Calculated properties

Formula; System; Theory; Remark; Local s spin magnetization inside the PAW sphere [electrons]; p component of the local spin magnetization in the PAW sphere [electrons]
melt-quenched amorphous InGaZnO4 (quench rate 270 K/ps); "O atom (neighbours Ga at 1.79 Å (which has 3 O), Zn at 2.06 Å (4 O), In at 2.15 Å (6 O); 2.83 Å from the defect) at an O vacancy (charge +1; the missing O was bonded to 1 In, 1 Ga and 2 Zn; nearest metals Ga at 1.7 Å, In at 2.4 Å, Zn at 2.4 Å, Zn at 2.9 Å and Zn at 3.4 Å)"; LAK on r²SCAN geometries; "a learned potential made the glass; the structure isn't a minimum in HSE06; this form is never the stable one in HSE06"; 0.006; 0.077